First-principles data

| formula | symmetry | system | method | density of states within about 0.4 eV of the Fermi level [states/eV per atom] |
|---|---|---|---|---|
| NbVNi | Amm2 | Ta substituting for V (site 1 of 3), 1 in 12 | HSE06 | 0.728 |